First-principles data

NiWO4 (P2/c), +0.75% biaxial strain in the (010) plane / HSE06 (remark: not the ground state) / magnetic moment 0.33 Bohr magnetons per atom
TaNbRh4Al6 (I4/mmm) / r²SCAN (remark: without LO-TO splitting) / highest-frequency Γ mode without LO–TO splitting 403 cm⁻¹
SrCaBi2O6 (R3), biaxial ε∥ = -2.25%, (10-10) plane / rev-vdW-DF2 / energy relative to the unstrained structure 6.638 meV per atom / mean in-plane stress (negative in compression) -3.028 GPa
GeNb3C3Sn (Amm2) / HSE06 / enthalpy of formation 0.37 eV atom⁻¹